| Formula | Symmetry | Case | Method | Remark | Result |
|---|---|---|---|---|---|
| CoAsS | Pca21 | (001) surface, ending in As over Co, from the bulk band edges | r2SCAN | - | VBM depth below vacuum 5.7 eV |
| intermetallic Sr5Sn3 | I4/mcm | (112) surface, terminated by a half-occupied layer of Sr over Sr | r2SCAN | - | mean of the two principal surface stresses (tension positive) 0.5 N/m |
| LiNbO3-type ZnSnO3 | R3c | (0001) surface, terminated by a half-occupied layer of Sn over Zn | r2SCAN | - | WF 6.1 eV |
| siegenite (Ni2CoS4) | - | single Co ↔ Ni site swap, charge: 0 | r2SCAN | - | formation energy of a pair of neighbouring anti-site defects -0.06 eV |
| C10H8CoN2S2 | C2/c | (110) surface, ending in H over H, C, C, H, CoN, N, CH, C, S and C2S | r2SCAN+rVV10 | - | magnetization integrated within the sphere around each topmost Co atom 2.20 Bohr magnetons |
| zinc blende ZnS | - | migration of the Sn interstitial, doubly positive | RPA+ on HSE06's orbitals | In r2SCAN a form with the displaced host atom further from the guest, or the host further rearranged, lies up to 0.2 eV below the lowest compact form; this method missed its lab check | ΔEm for three-dimensional migration 0.43 eV |
| FeSbS | P21/c | (001) surface, terminated by Sb over S, from the bulk band edges | r2SCAN | - | VBM depth below vacuum 4.8 eV |
| Cs2RbCo(CN)6 | P21/c | (010) surface, terminated by N (out of CN2) over CN (out of CN2), C, Cs, N, C, RbCo, C, N, Cs, C, CN2, CN2 and C | r2SCAN | - | energy of occupied surface states above the valence band maximum 0.48 eV; mean of the two principal surface stresses (tension positive) -0.1 N/m |
| yttrium chromium sulfide Y2CrS4 | Pca21 | (100) surface, terminated by S over 2 S, from the bulk band edges | r2SCAN | - | VBM depth below vacuum 4.7 eV |
| BaMo2O2(P2O7)2 | P21/c | (001) surface, terminated by O (out of MoO2) over a half-occupied layer of O, a half-occupied layer of O2P2, a half-occupied layer of O, MoO (out of MoO2) and OP | r2SCAN+U | - | magnetization integrated within the sphere around each topmost Mo atom 0.37 Bohr magnetons |
| intermetallic YHfAu4 | P4/mmm | (110) surface, terminated by YHfAu4 over YHfAu4 | r2SCAN | - | WF 4.1 eV |
| rutile SnO2 | - | nearest-neighbor Zn_Sn–Zn_Sn pair | PBE0 | the host may rearrange around Zn_Sn–Zn_Sn(-2) | Eb for Zn_Sn (q = -1) + Zn_Sn (q = -1) ⇌ (Zn_Sn–Zn_Sn) (q = -2) (positive means attraction) 0.99 eV |